Calculated properties

H at an interstitial site complexed with Na incorporated on the Mg sublattice (H_i–Na_Mg) in MgO (magnesium oxide) (charge -1, spin 1/2, about C3v symmetry, nucleus: Mg with 6 O at 1.98 to 2.12 Å, 3.53 Å from the atom with the most spin, mean of 3 alike) was studied in PBEsol on HSE06 geometries (remark: this charge is never the stable one; the isotropic part lacks core polarization), where its A_iso(²⁵Mg) equals -1.71 MHz and its anisotropic ²⁵Mg hyperfine coupling constant b (A∥ = a + 2b) equals -0.19 MHz.